reaction Sc(CH3C(CH2)CH3)Cp2* → ScCp2* + CH3C(CH2)CH3* on Al/Sc-terminated Al3Sc(111); rev-vdW-DF2 (remark: this method puts whole depositions too far uphill); reaction energy (each species adsorbed separately) -0.62 eV
clean Cu(111) surface versus an a-HfO2 surface with 6.7 OH groups per nm², initial uptake of (cyclopentadienyl)tris(dimethylamido)hafnium after the inhibitor acetylacetone (enol) (100 Pa; a full layer wherever it stays), precursor partial pressure 10 Pa; transition-state theory on rev-vdW-DF2//r2SCAN+rVV10 (no better than guessing on published processes) (remark: this method missed its lab check on sticking probabilities; first steps on ideal surfaces, not a film's selectivity; one patch of a glass that a learned potential made; this approach missed its lab check on selectivity; uptake on Cu(111) is rough; uptake on HfO2 is rough); log10 of the uptake rate on Cu(111) over that on HfO2 (150 °C) 29.0; log10 of the uptake rate on Cu(111) over that on HfO2 (250 °C) 24.4
In DB (neighbors: 2 P, 1 O) near the Al2O3/InP(001) interface (In-terminated InP), 0.4 Å inside InP from interface 1, the cation-terminated top InP (001) surface capped by Al2O3; hybrid DFT (HSE06) (remark: one site in one model; one charge is only metastable; this method failed its lab check on Si and SiC); transition level above valence band of InP (0/-1) 1.44 eV; transition level below conduction band of InP (0/-1) -0.12 eV; transition level above valence band of amorphous Al2O3 (0/-1) 3.16 eV; transition level below conduction band of amorphous Al2O3 (0/-1) 2.28 eV
gas-phase reaction SiH3I → SiH2 + HI; ωB97M(2)//PBE0-D3(BJ); reaction enthalpy at 298 K 303.0 kJ/mol
pseudomorphic Nb/Rh(110); r2SCAN+rVV10 in VASP (remark: this method missed its lab check on wetting; the slab's magnetism may be an artefact); binding energy per atom of the first monolayer against free atoms (positive if bound) 7.45 eV
Ru(0001)-(2×2) with 0.25 ML of O in hcp sites, surface Ru atom (bonded to H, O and 9 Ru; 1.1 Å below the adsorbate-free surface's top heavy atom; one of 2 alike) beside reacted SiH2Cl2 (split into ClHSi (on O and Ru), H (on Ru) and Cl (on Ru)), coverage 0.99 × 10¹⁴ cm⁻²; PBEsol ΔSCF on r2SCAN+rVV10 geometries (remark: its lab check passed, but had no case like this; other products may be lower); core-level Ru 3d5/2 binding energy (from the Fermi level, calibrated to one measured line) 280.00 eV; core-level Ru 3d5/2 binding-energy shift (relative to the substrate's own line) 0.01 eV
aqueous complex formation ([Hf(OH)2(H2O)6]^2+ + H4SiO4 = [Hf(H3SiO4)(OH)(H2O)5]^2+ + 2 H2O), ligand, in any protonation state: silicate; ωB97M-V/SMD//B3LYP-D4 with 12 explicit outer waters (remark: not checked against measurements, and ωB97M-V/SMD's mean absolute error on binding constants is 1.8 log units); log10 of the equilibrium constant at 25 °C 2.2; standard Gibbs energy of reaction at 25 °C -12.7 kJ/mol
Mg5Tl2 in Ibam, r2SCAN-optimized geometry with lattice parameters c < a < b; r2SCAN + spin-orbit coupling; ballistic conductance per area (across the (001) plane) 0.394 ×10¹⁵ S/m²; ballistic conductance per area (across the (100) plane) 0.383 ×10¹⁵ S/m²; ballistic conductance per area (across the (010) plane) 0.428 ×10¹⁵ S/m²; ballistic conductance per area (across the (110) plane) 0.419 ×10¹⁵ S/m²; ballistic conductance per area (across the (101) plane) 0.418 ×10¹⁵ S/m²; ballistic conductance per area (across the (011) plane) 0.406 ×10¹⁵ S/m²